{"compound": "Al3 As3 Ga1 In2 P3", "space_group": "P1", "method": "DFT-r2SCAN", "mean distance from Al to its 4 nearest neighbours [Å]": 2.431}
{"compound": "Al1 Bi4 Ga1 In4 P2", "space_group": "C222", "method": "DFT-r2SCAN", "mean distance from Al to its 4 nearest neighbours [Å]": 2.738}
{"compound": "Al1 As6 Ga4 In3 Sb2", "space_group": "Cm", "method": "DFT-r2SCAN", "mean distance from Al to its 4 nearest neighbours [Å]": 2.547, "mean distance from In to its 4 nearest neighbours [Å]": 2.657}
{"compound": "Ga2Al3P5", "space_group": "Cm", "method": "DFT-r2SCAN", "mean distance from Al to its 4 nearest neighbours [Å]": 2.366}
{"compound": "Cu4AlInS6", "space_group": "Cm", "method": "DFT-r2SCAN", "mean distance from Al to its 4 nearest neighbours [Å]": 2.278, "mean distance from In to its 4 nearest neighbours [Å]": 2.468}
{"compound": "Al4 S2 Se1 Te1", "space_group": "Cm", "method": "r2SCAN+D3(BJ)", "mean distance from Al to its 4 nearest neighbours [Å]": 2.468}
{"compound": "AlGa3S2Se4", "space_group": "P1", "method": "DFT-r2SCAN", "mean distance from Al to its 4 nearest neighbours [Å]": 2.369}
{"compound": "Al1 As5 Ga4 In1 P1", "space_group": "Cm", "method": "DFT-r2SCAN", "mean distance from Al to its 4 nearest neighbours [Å]": 2.439, "mean distance from Ga to its 4 nearest neighbours [Å]": 2.457}
{"compound": "Ag2AlGaSe4", "space_group": "Pc", "method": "DFT-HSE06", "mean distance from Al to its 4 nearest neighbours [Å]": 2.402, "mean distance from Ga to its 4 nearest neighbours [Å]": 2.424}